Computed values

With r2SCAN+rVV10, we obtain for a slab model of the cubic HfO$_2$ (111) surface (Fm-3m, free-standing, 5 cation layers) (H$_2$O uptake: 4 per 44 Å² per face) (remark: not checked against measurements; the film left that phase as it relaxed, and what it became depends on the search; sensitive to the arrangement of H) a magnitude of the difference between its faces' vacuum levels of 0.00 eV.
Calculations on the carbon-vacancy pair ($\mathrm{C_{B}}$–$\mathrm{V_{B}}$) in BN (boron nitride) (space group F$\bar{4}$3m, no. 216) (charge -1, spin 1/2, about Cs symmetry, nucleus: B with 4 N at 1.48 to 1.60 Å, 3.05 Å from the atom with the most spin, mean of 2 alike) with HSE06 hybrid DFT yield a quadrupole coupling eQVzz/h of ¹¹B of -1.22 MHz, a field-gradient asymmetry η of 0.09, a net spin on the atom (in its Voronoi cell) of -0.002 electrons, a net s spin on the atom (in its PAW sphere) of -0.001 electrons and a net p spin on the atom (in its PAW sphere) of -0.002 electrons.